Calculations on TlScIn2F6 [R-3, #148] with r2SCAN meta-GGA yield a field gradient Vzz (In) of -9.01 ×10²¹ V/m², a field gradient's asymmetry (In) of 0.00, a quadrupole coupling size (In) of 168 MHz, a highest NQR line (In) of 28.0 MHz, a field gradient Vzz (F) of -2.37 ×10²¹ V/m² and a field gradient's asymmetry (F) of 0.20. With r2SCAN meta-GGA, we obtain for Sr6RhCu [P-31c] a field gradient Vzz (Cu) of 0.63 ×10²¹ V/m², a field gradient's asymmetry (Cu) of 0.00, a quadrupole coupling size (Cu) of 3.36 MHz and a highest NQR line (Cu) of 1.68 MHz.